r2SCAN+rVV10 gives BiSiTe3 in No. 148 (600 K) a lattice thermal conductivity within one 100 nm grain (a) of 1.0 W/(m K), a lattice thermal conductivity within one 100 nm grain (b) of 1.0 W/(m K) and a lattice thermal conductivity within one 100 nm grain (c) of 0.29 W/(m K).
DFT-r2SCAN gives F6RhSc in No. 148 (600 K) a lattice thermal conductivity within one 100 nm grain (a) of 3.2 W/(m K), a lattice thermal conductivity within one 100 nm grain (b) of 3.2 W/(m K) and a lattice thermal conductivity within one 100 nm grain (c) of 4.4 W/(m K).
r2SCAN+U predicts that Ca2InMnO5 in No. 4 (300 K) has a lattice thermal conductivity within one 100 nm grain (a) of 3.5 W/(m K), a lattice thermal conductivity within one 100 nm grain (b) of 1.3 W/(m K) and a lattice thermal conductivity within one 100 nm grain (c) of 2.0 W/(m K).
DFT-r2SCAN predicts that BiGd3O7 in No. 2 (600 K) has a lattice thermal conductivity within one 100 nm grain (a) of 1.5 W/(m K), a lattice thermal conductivity within one 100 nm grain (b) of 1.6 W/(m K) and a lattice thermal conductivity within one 100 nm grain (c) of 1.6 W/(m K).
DFT-r2SCAN gives InLaO6Te in No. 163 (300 K) a lattice thermal conductivity within one 100 nm grain (a) of 4.2 W/(m K), a lattice thermal conductivity within one 100 nm grain (b) of 4.2 W/(m K) and a lattice thermal conductivity within one 100 nm grain (c) of 3.6 W/(m K).
r2SCAN+U predicts that B2Fe3O6 in No. 58 (600 K) has a lattice thermal conductivity within one 100 nm grain (a) of 2.6 W/(m K), a lattice thermal conductivity within one 100 nm grain (b) of 2.4 W/(m K) and a lattice thermal conductivity within one 100 nm grain (c) of 1.9 W/(m K).
r2SCAN+rVV10 predicts that GeSe in R-3m (at 600 K) has a lattice thermal conductivity within one 100 nm grain (a) of 3.1 W/(m K), a lattice thermal conductivity within one 100 nm grain (b) of 3.1 W/(m K) and a lattice thermal conductivity within one 100 nm grain (c) of 0.35 W/(m K).
DFT-r2SCAN gives GaLa2N3 in No. 15 (600 K) a lattice thermal conductivity within one 100 nm grain (a) of 1.4 W/(m K), a lattice thermal conductivity within one 100 nm grain (b) of 1.4 W/(m K) and a lattice thermal conductivity within one 100 nm grain (c) of 1.6 W/(m K).